Simulation summary

According to DFT-PBEsol, random substitution of carbon by hydrogen in TaC in No. 225 (6% of C sites, equivalent to 2.9 per 100 total lattice sites) has a density of states at the Fermi level of 0.31 states/(eV atom). According to r²SCAN+rVV10, a free-standing (100) film of 6 cation layers cut from polar orthorhombic (Pca21) HfO2 (polar axis c, with 4 H2O taken up on each face per 25 Å² cell) (remark: not checked against measurements) has a change from the bulk in the spacing between cation layers 1 and 2 (counted from the surface, mean of both faces) of 0.1 %, a change from the bulk in the spacing between cation layers 2 and 3 (counted from the surface, mean of both faces) of 0.0 % and a change from the bulk in the spacing between cation layers 3 and 4 (counted from the surface, mean of both faces) of 0.0 %.